DFT results

At the HSE06 level, Ga at the As site near the GaAs(110) interface with HfO2 on top (7.3 Å into the GaAs from interface 1, the upper (110) face of GaAs against HfO2, at a site bonded to 4 Ga) (remark: one site in one model; one charge is only metastable; this method missed its lab check; includes rebonding) shows a vertical transition level relative to the valence band maximum of GaAs, q = +2 → +1 of 0.19 eV, a structural relaxation energy after vertical charging, q = +2 to q = +1 of 0.56 eV and a ΔQ (+2/+1) of 7.3 amu^½ Å.